Calculated properties

At the SevenNet-0 (machine-learned potential) level, YLuO3 (space group P3m1) shows a volume of 13.3 Å³ per atom. At the PBEsol level, columbium (space group Im-3m) shows a density of states N(E) averaged over approximately EF ± 0.4 eV of 1.343 states/eV per atom. At the LAK level, Se substituting for As in InAlPAs (space group R3m) (1 in 7) (remark: doubtful: it includes the strain energy of another functional's geometry) shows a substitution energy of 0.85 eV. According to PBE, the (100) surface of ZrMoTe8 (space group P422) (12.9 Å film) (remark: doubtful: it includes the strain energy of another functional's geometry) has a surface energy of 0.14 J/m^2. At the r2SCAN level, Hf6C5(110) (space group C2/m) (thickness t = 14.1 Å) shows a density of states N(E) averaged over approximately EF ± 0.2 eV of 0.342 states/eV per atom. According to PBE, a (101) film of NiFe (about 10 Å thick ({111} on the underlying cubic axes), with Mn for the outermost Fe) has an electron work function of 4.70 eV. At the MACE-MPA-0 (machine-learned potential) level, Ga4Al2As3P3 (space group P1) shows an incompressibility of 81 GPa. According to r2SCAN, P substituting for Te in a sheet of PtTe2 (4.17% P) has a VBM depth below vacuum of 4.87 eV.